Simulation summary

β-gallium oxide (C2/m, no. 12), point defect Te_O, charge +1, spin 1/2, on the O site with 3 Ga at a mean 1.91 Å, about Cs symmetry, nucleus: O with 3 Ga at 1.85 to 1.94 Å, 3.26 Å from the atom with the most spin, mean of 2 alike by r²SCAN on HSE06 geometries (remark: this charge is never the stable one) → e²qQ/h for ¹⁷O 6.60 MHz, site spin magnetisation (Voronoi-cell integration) 0.033 electrons
a-In-Zn-O (cation ratio In:Zn = 1:5), In atom (bonded to 5 O; 2.72 Å from the defect) at two interstitial H from a split H2 (charge 0; as one H on metal and a hydroxyl; the metals nearest to either H are Zn at 1.6 Å, Zn at 2.4 Å, Zn at 2.5 Å, In at 2.6 Å and In at 2.7 Å) by r2SCAN meta-GGA (remark: not checked against measurements; a learned potential made the glass; includes a lasting rearrangement of the glass; with the core hole its sign may differ) → initial-state contribution to the In 1s binding energy shift from the average over In atoms in the defect-free film 0.11 eV, initial-state chemical shift of the In 1s XPS binding energy from the same atom's defect-free value 0.27 eV
free-standing (0001) film of hexagonal La₂O₃, space group P-3m1, 6 cation layers thick, indexed on a 3.9 × 3.9 × 6.1 Å cell, 2×2 supercell, clean, 1 Y substituting for La per 53 Å² cell in the second cation layer by PBEsol on r²SCAN+rVV10 geometries (remark: the same calculation in r2SCAN+rVV10 missed its lab check) → dopant segregation energy E_seg referenced to the film's middle layers (negative when segregation is favoured) -0.162 eV per Y
reconstructed C54 TiSi₂(001) slab with 3.8 S per nm² adsorbed, in-plane supercell area: 1.57 nm2 by r²SCAN+rVV10 (remark: a rebuilt layer, which a real surface needn't reach) → mean Bader charge before modification of surface Ti bonded to 1 S of the added atoms 1.22 e, ⟨q_Bader⟩ after modification, surface Ti coordinated by 1 added S 1.25 e, initial average length of the back bonds to silicon and titanium left intact by the modification, for surface titanium that binds 1 of the introduced sulfur atoms 2.645 Å, avg. length of intact Ti–Si/Ti–Ti back bonds, after modification, surface Ti with 1 added S 2.692 Å
a-InGaZnO (In:Ga:Zn = 1:1:2), Zn atom (bonded to 4 O; to 3 O without the defect; 3.40 Å from the defect) at an O vacancy with one H 2.4 Å away (charge -1; as H on metal; the missing O was bonded to 1 In, 1 Ga and 2 Zn; the metals nearest to the vacant site are Zn at 1.5 Å, Zn at 1.6 Å, In at 2.0 Å, Ga at 3.0 Å and Ga at 3.6 Å) by HSE06 on r²SCAN geometries (remark: such values missed their lab check; a learned potential made the glass; it may ionize in a larger cell; metals trap two of the electrons, and in HSE06 such forms are almost never as stable as charge +1; includes a lasting rearrangement of the glass) → zinc-67 quadrupolar coupling C_Q -24.2 MHz
Ti2N (P42/mnm), Hf on Ti's site by r2SCAN meta-GGA (remark: not checked against measurements) → Hf impurity formation energy, referenced to bulk Hf and bulk Ti 0.48 eV
Ge-Si bond breaking by HF(aq) plus H₃O⁺(aq) in SiGe modeled as a GeH₂(OH)-SiH₃ cluster, microsolvated by 3 additional H2O, c(preassociated etchant) = 1 mol/L, direct path without an adduct by PBE0-D3(BJ)/SMD//B3LYP-D4 (remark: this method missed its lab check; ωB97M-V's barriers for Ge and SiGe are far above those from measured etch rates) → effective activation Gibbs energy at 25 °C (maximum rise above the lowest preceding minimum, reactants included) 165.8 kJ/mol, base-10 logarithm of the per-bond Eyring rate in s⁻¹ at 25 °C and a pre-associated etchant concentration of 1 mol L⁻¹ -16.2
Ti substituting for Co at the coincidence interface of Si-terminated CoSi2(111) with β-Si3N4(0001), substituting on the most open Co site, one solute atom per 0.49 nm², matched at 4:1 surface cells, rotated by 0°, Si3N4 strained by -1.2% and -1.2% by r2SCAN meta-GGA (remark: not checked against measurements; an idealized interface, with no sites tried inside the Si3N4; depends on the coverage, as the cell is narrow) → segregation energy from its most stable form, off the lattice sites beside an empty Co site, in bulk CoSi2 (negative if bound) -0.56 eV
clean rutile TiO₂(110) surface, reaction Ti* + 2 Zn(CH3)2(g) → [2 Zn in Ti's place]* + Ti(CH3)4(g) at a top Ti atom (originally bonded to 5 O), in-plane supercell area: 1.15 nm2 by r²SCAN+rVV10 (remark: not checked against measurements; sensitive to the slab's thickness) → ΔE_conv 3.10 eV
La/F co-substituted polar orthorhombic Hf₀.₅Zr₀.₅O₂, La at 3.12% of the cation sublattice and F at 1.56% of the anion sublattice, zero stress, one Zr₁₆Hf₁₅LaO₆₃F SQS supercell, coherent switching path through the t-phase by DFT (PBEsol) (remark: not checked against measurements) → ferroelectric switching barrier 53.6 meV per formula unit, energy difference between the reversed and initial states at fixed dopant positions 2.6 meV per formula unit, spontaneous polarisation along c, taken as half the switched charge 51.9 μC/cm²
the aqueous cleavage of the Sn-O bond of Sn(OH)3-OSn(OH)3 (a cluster model of SnO2) by HF2⁻, 4 further explicit waters, etchant at 1 mol/L, a path on which the metal first binds the new group by LC-ωPBE-D3(BJ)/SMD//B3LYP-D4 (remark: this method missed its lab check; includes the metal's uptake of water; the metal may hold too few waters; forms with a further bridge, which can be much lower, were left out) → Gibbs free energy of the reactant complex relative to the separated reactants at 25 °C -93.7 kJ/mol, ΔG‡(TS1) vs. separated reactants (Sn–F formation + H transfer, 25 °C) -70.9 kJ/mol, free-energy difference at 25 °C (first intermediate, with the bond intact and a non-water entering group attached to the metal, minus separated reactants) -130.2 kJ/mol, ΔG‡ of TS2 (Sn–F bond making with H transfer, 25 °C) measured from the separated reactants -89.0 kJ/mol, relative free energy of the bond-intact second intermediate bearing a new non-aqua ligand on the metal (25 °C, sum of isolated reactants set to zero) -148.7 kJ/mol, TS3 free energy vs. free reactants (Sn-O bond rupture, 25 °C) -94.5 kJ/mol
a-In-Ga-O (cation ratio In:Ga = 1:5), O atom (bonded to 3 Ga; 2.39 Å from the defect) at an O vacancy holding one H (charge -1; as H on metal; the missing O was bonded to 1 In and 2 Ga; nearest metals Ga at 1.6 Å, Ga at 2.0 Å, In at 2.2 Å, Ga at 3.3 Å and Ga at 3.3 Å) by r2SCAN meta-GGA (remark: such values missed their lab check; a learned potential made the glass; metals trap two of the electrons, and in HSE06 such forms are almost never as stable as charge +1) → ¹⁷O quadrupolar coupling constant C_Q 5.63 MHz, EFG tensor asymmetry 0.17
a-Ga-Zn-O (cation ratio Ga:Zn = 1:5), Ga atom (bonded to 4 O at 1.79 to 1.89 Å), quenched structure 4, no defects by HSE06 on r²SCAN geometries (remark: such values missed their lab check; a learned potential made the glass) → ⁷¹Ga QCC (C_Q) -17.9 MHz
a-InGaZnO (In:Ga:Zn = 3:1:2), O atom (bonded to 3 In and 1 Zn; 3.24 Å from the defect) at interstitial H (charge +1; as a hydroxyl; nearest metals Zn at 2.4 Å, In at 2.5 Å, Zn at 2.7 Å, In at 2.8 Å and Ga at 2.8 Å) by LAK on r²SCAN geometries (remark: such values missed their lab check; a learned potential made the glass) → ¹⁷O quadrupolar coupling constant C_Q -1.41 MHz
carbon (Fd3̄m, no. 227), point defect Cᵢ, charge -2, Cs symmetry, local vibrational mode: the 2nd highest of 3 found about its light atoms by r2SCAN meta-GGA (remark: the structure may be metastable in r2SCAN) → harmonic frequency 1607 cm^-1, harmonic vibrational wavenumber after ¹²C → ¹³C isotopic substitution of the defect's C 1597 cm^-1, harmonic wavenumber for ¹²C → ¹³C substitution at a site 1.33 Å from the C atom of the defect 1573 cm^-1
bare AlN(101̄0) surface, ordered monolayer of the phosphonic acid C11H26NO3P (R-PO(OH)2 → RPO3H* + H*, R = 11-aminoundecyl, H* on a surface anion), coverage 2.59 molecules nm⁻², 2 per surface cell by BEEF-vdW on rev-vdW-DF2 geometries (remark: not checked against measurements; protons moved, so the layer isn't quite the equation's product) → average reaction energy per adsorbate (uncoated surface and gas as reference, negative = favourable) -6.89 eV